Simulation summary

Q: What does DFT-r2SCAN give for Hᵢ–Fᵢ in monoclinic ZrO₂ (space group P2₁/c) (remark: F_i–H_i can rearrange into a lower defect)?
A: The metastable acceptor ionization energy (-/0) is 4.32 eV and the metastable (2-/-) level relative to the valence band maximum is 2.79 eV.

Q: What does DFT-r2SCAN give for the (0 0 1) surface of bridgmanite (MgSiO₃) (space group Pnma) (2 O termination above O)?
A: The surface energy γ is 1.2 J/m2.

Q: What does r2SCAN with HSE06 band edges give for V_N in Ca₄SiN₄ (space group P2₁/c) (4e site (0.4, 0.53, 0.6)) (remark: further charges may be stable)?
A: The emission FWHM at 300 K for electron capture in charge state +2 is 0.41 eV.

Task: estimate the r2SCAN+rVV10 with HSE06 band edges result for Ge_As in orthorhombic SiAs₂ (4h site at (0.1, 0.61, 0.5)).
Answer: emission FWHM at 300 K for electron capture in charge state 0 0.28 eV

Task: estimate the r2SCAN with HSE06 band edges result for Cu_Y in Y₃CuGeS₇ (space group P6₃) (in the growth regime where the defect forms most readily).
Answer: defect formation energy ΔH_D,q (q = -2, E_F = E_V) 4.19 eV, defect formation energy ΔH_D,q (q = -3, E_F = E_V) 7.51 eV and defect formation energy ΔH_D,q (q = -4, E_F = E_V) 9.68 eV

Q: What does r2SCAN+rVV10 give for CrSb2S6 (space group C2/m)?
A: The monolayer strain on release from the crystal is 0.0 %, the stacking period per layer in the parent crystal is 5.85 Å and the shortest interatomic distance between layers is 3.52 Å.

Task: estimate the DFT-r2SCAN result for a dilute Cu solute in WFe2P12 (space group Pbcn) (remark: it replaces Fe; with a chemical potential of -1.81 eV for the replaced atom).
Answer: solution energy relative to the elemental solute 0.45 eV

Q: What does DFT-HSE06 give for Mo_Al in sapphire (Al₂O₃)?
A: The emission FWHM at 300 K for electron capture in charge state +1 is 0.80 eV.

Q: What does PBE0 give for Zn on Y's site in cubic Y2O3 (space group Ia-3) (remark: some electrons of Zn_Y(-3) may be the host's own)?
A: The metastable (3-/2-) level relative to the valence band maximum is 5.53 eV.

Task: estimate the DFT-r2SCAN result for a random alloy of Lu2Ru0.25Sn1.75O7 (space group Fd-3m).
Answer: atomic volume 12 Å³ per atom

Task: estimate the r2SCAN with HSE06 band edges result for K_Ba in BaGeO₃ (space group P2₁2₁2₁).
Answer: acceptor ionization energy (-/0) 1.51 eV and (-/0) level's depth below the conduction band minimum 3.97 eV

Q: What does DFT-r2SCAN give for the (1 0 1) surface of chalcopyrite AgInS₂ (space group I4̄2d) (S termination above In and, on the other side, Ag termination above S)?
A: The γ_avg is 0.43 J/m2 and the mean direction-averaged surface stress (tensile positive) is -0.1 N/m.

Q: What does DFT-HSE06 give for the (010) surface of CsSbO2 (space group C2/c) (ending in Cs over Sb, from the bulk band edges)?
A: The E_vac − E_CBM is 0.6 eV.

Q: What does r2SCAN+U give for Vac_O× in calcite-type VBO₃ (under oxygen-rich conditions)?
A: The formation energy is 6.8 eV.

Q: What does PBE0 give for N on O's site next to N on O's site in HfSiO4 (space group I41/amd)?
A: The E_bind (positive if bound) for N_O• + N_O• ⇌ (N_O-N_O)•• is 3.27 eV, the E_bind (positive if bound) for N_O× + N_O• ⇌ (N_O-N_O)• is 2.46 eV, the E_bind (positive if bound) for N_O× + N_O× ⇌ (N_O-N_O)× is 1.31 eV and the E_bind (positive if bound) for N_O′ + N_O′ ⇌ (N_O-N_O)′′ is -0.37 eV.

Q: What does r2SCAN with HSE06 band edges give for V_S in La₂Cu₂O₂TeS (space group P4mm) (remark: further charges may be stable)?
A: The ZPL position for hole capture by a center of charge -2 is 1.68 eV, the lattice reorganization energy λ (h⁺ capture, initial q = -2) is 0.38 eV, the ⟨ħω⟩ (h⁺ capture, initial q = -2) is 21 meV, the Huang–Rhys factor (lower bound) for hole capture in the -2 charge state is 18.4, the classical energy barrier for hole capture by multiphonon emission at charge -2 is 1.10 eV and the luminescence band maximum for radiative capture of a hole by the defect with charge -2 is 1.30 eV.

Task: estimate the DFT-HSE06 result for N_O–Ge_Ga in monoclinic Ga₂O₃ (remark: Ge_Ga–N_O(+5) is lower with its parts further apart; Ge_Ga–N_O(+5) may not be converged; shallow levels aren't counted).
Answer: maximum stable charge 5 e

Task: estimate the r2SCAN with HSE06 band edges result for Hᵢ in lithium niobium oxide (LiNbO₂) (space group R3m).
Answer: ZPL position for hole capture by a center of charge 0 1.53 eV, lattice reorganization energy λ (h⁺ capture, initial q = 0) 0.27 eV, ⟨ħω⟩ (h⁺ capture, initial q = 0) 59 meV, Huang–Rhys factor (lower bound) for hole capture in the 0 charge state 4.7, classical energy barrier for hole capture by multiphonon emission at charge 0 1.42 eV and luminescence band maximum for radiative capture of a hole by the defect with charge 0 1.25 eV

Task: estimate the r2SCAN+rVV10 with HSE06 band edges result for In vacancy in AgCd2InS4 (space group I-42m) (remark: further charges may be stable).
Answer: no. of unpaired electrons for defect charge -3 0.00

Task: estimate the DFT-r2SCAN result for the (011̄1) surface of rubidium hafnium fluoride (Rb₂HfF₆) (space group P3̄m1) (2 F termination above F).
Answer: filled surface-state position with respect to the VB maximum 0.23 eV and directionally averaged tensile surface stress 0.3 N/m

Task: estimate the r2SCAN with HSE06 band edges result for Mg_Al in Ba₈Al₁₀O₅(BO₃)₁₂ (space group P1̄) (2i site at (0.4, 0.37, 0.19), under the growth conditions most favorable for the defect) (remark: further charges may be stable).
Answer: defect formation energy ΔH_D,q (q = 0, E_F = E_V) 1.28 eV and defect formation energy ΔH_D,q (q = -1, E_F = E_V) 3.08 eV

Task: estimate the DFT-HSE06 result for the (101̄1) surface of AgCSO₃F₃ (space group R3̄) (F termination above O (out of AgO), F, C (out of CF), S, O, F (out of CF), O, Ag (out of AgO) and F, from the bulk band edges).
Answer: VBM depth below vacuum 9.4 eV

Q: What does DFT-HSE06 give for Ba on K's site in K2LiInAs2 (space group Cmce) (site 8f at 0 0.17 0.73)?
A: The (0/+) level relative to the valence band maximum is 1.40 eV and the donor ionization energy (0/+) is 0.02 eV.

Q: What does DFT-r2SCAN give for the (1 1 0) surface of barium indium iridium oxide (Ba₂InIrO₆) (space group Fm3̄m) (2 O termination above Ba₂InIrO₂)?
A: The μ_loc (topmost Ir atoms) is 0.89 Bohr magnetons.